Simulation summary

When GeSn6C in Pm is calculated with PW91 (remark: doubtful: it includes the strain energy of another functional's geometry), the formation energy is 0.4 eV per atom.
When rhombohedral GaIn₄P₅ in R3m is calculated with DFT-PBE, the mean electron effective mass is 0.05 electron masses.